Task: estimate the r2SCAN+D3(BJ) result for C31H16Br2N9 (space group P-1) (at 1.5 GPa).
Answer: lowest zone-center optical phonon frequency (negative if imaginary) 19.00 cm-1

Task: estimate the DFT-PBEsol result for HgIrF6 (mercury iridium fluoride) (space group R-3).
Answer: lowest zone-center optical phonon frequency (negative if imaginary) 94.89 cm-1